Within harmonic transition-state theory on rev-vdW-DF2, the dissociation of adsorbed HCO into adsorbed CO and H on Ni/Si-terminated NiSi(010) (b < a < c setting) (remark: this method missed its lab check on barriers) is found to have a log₁₀ of the forward rate constant kf (s⁻¹) at 200 °C of 2.1, a log₁₀ of the forward rate constant kf (s⁻¹) at 300 °C of 4.1, a log₁₀ of the forward rate constant kf (s⁻¹) at 400 °C of 5.5 and a log10 of the reverse rate coefficient in s⁻¹ per surface site at 300 °C, for unit coverages of the reacting species of 4.9. Within harmonic transition-state theory on rev-vdW-DF2, the dissociation of adsorbed SiBr2 into adsorbed SiBr and Br on the Si-terminated (111) surface of C54-phase TiSi2 with 17.6 preadsorbed Si atoms per nm² (1.36 nm² surface supercell) (remark: this method missed its lab check on clean surfaces' barriers; the surface itself rearranges; the layer rearranges into a lower form than its reference; the layer has a lower arrangement that the search missed; the barrier may be far too high, as the path may not begin at the reactant's lowest pose; the search may have missed a lower arrangement of the layer) is found to have a log₁₀ of the forward rate constant kf (s⁻¹) at 200 °C of 7.3, a log₁₀ of the forward rate constant kf (s⁻¹) at 300 °C of 8.2, a log₁₀ of the forward rate constant kf (s⁻¹) at 400 °C of 8.9 and a log10 of the reverse rate coefficient in s⁻¹ per surface site at 300 °C, for unit coverages of the reacting species of 4.7. Within harmonic transition-state theory on rev-vdW-DF2, the reaction AlH2(Cp)* → AlH(Cp)* + H* on Al/Co-terminated CoAl(110) (remark: this method missed its lab check on barriers) is found to have a log₁₀ of the forward rate constant kf (s⁻¹) at 200 °C of 12.9, a log₁₀ of the forward rate constant kf (s⁻¹) at 300 °C of 13.0, a log₁₀ of the forward rate constant kf (s⁻¹) at 400 °C of 13.0, a log10 of the reverse rate coefficient in s⁻¹ per surface site at 300 °C, for unit coverages of the reacting species of 12.0 and a log10 γ at 300 °C, γ = reaction probability per gas-surface collision of 0.0. Within harmonic transition-state theory on optB88-vdW//rev-vdW-DF2, bond scission in HCO* yielding CO* + H* on hexagonal MoSi2(10-11) terminated by Si atoms (remark: the same calculation in rev-vdW-DF2 missed its lab check on barriers; the saddle has no imaginary mode on a rigid slab; a much lower path may exist; the saddle is mainly another motion than the bond's breaking) is found to have a log₁₀ of the forward rate constant kf (s⁻¹) at 200 °C of 0.4, a log₁₀ of the forward rate constant kf (s⁻¹) at 300 °C of 2.7, a log₁₀ of the forward rate constant kf (s⁻¹) at 400 °C of 4.4 and a log10 of the reverse rate coefficient in s⁻¹ per surface site at 300 °C, for unit coverages of the reacting species of 0.6. the formation of SiCl2N(C(CH3)(NCH(CH3)2))(CH(CH3)2)* and Cl* from SiCl3N(C(CH3)(NCH(CH3)2))(CH(CH3)2)* on the CoSi2(111) surface terminated by Si atoms was studied in harmonic transition-state theory on rev-vdW-DF2 (remark: this method missed its lab check on barriers; a lower, chelated state may have been missed), where its log₁₀ of the forward rate constant kf (s⁻¹) at 200 °C equals 0.7, its log₁₀ of the forward rate constant kf (s⁻¹) at 300 °C equals 2.7 and its log₁₀ of the forward rate constant kf (s⁻¹) at 400 °C equals 4.2. Within harmonic transition-state theory on optB88-vdW//rev-vdW-DF2, Ru(tmm)(CO)2* dissociation to Ru(CO)2* + tmm* on the (0001) facet of ruthenium (tmm: trimethylenemethane) (remark: the same calculation in rev-vdW-DF2 missed its lab check on barriers; the saddle has no imaginary mode on a rigid slab) is found to have a log₁₀ of the forward rate constant kf (s⁻¹) at 200 °C of 6.4, a log₁₀ of the forward rate constant kf (s⁻¹) at 300 °C of 7.5, a log₁₀ of the forward rate constant kf (s⁻¹) at 400 °C of 8.3 and a log10 of the reverse rate coefficient in s⁻¹ per surface site at 300 °C, for unit coverages of the reacting species of 4.9. Within harmonic transition-state theory on r2SCAN+rVV10//rev-vdW-DF2, IrCl(CO)* → IrCl* + CO* on Ir(111) (remark: the same calculation in rev-vdW-DF2 missed its lab check on barriers) is found to have a log₁₀ of the forward rate constant kf (s⁻¹) at 200 °C of 8.5, a log₁₀ of the forward rate constant kf (s⁻¹) at 300 °C of 9.4, a log₁₀ of the forward rate constant kf (s⁻¹) at 400 °C of 10.0 and a log10 of the reverse rate coefficient in s⁻¹ per surface site at 300 °C, for unit coverages of the reacting species of 6.3. the bond scission of adsorbed SiH2F that gives SiHF* and H* on rhodium (211) was studied in harmonic transition-state theory on RPBE//rev-vdW-DF2 (remark: a bond is so stretched that an adsorbate may be little more than its pieces), where its log₁₀ of the forward rate constant kf (s⁻¹) at 200 °C equals 13.0, its log₁₀ of the forward rate constant kf (s⁻¹) at 300 °C equals 13.0 and its log₁₀ of the forward rate constant kf (s⁻¹) at 400 °C equals 13.1.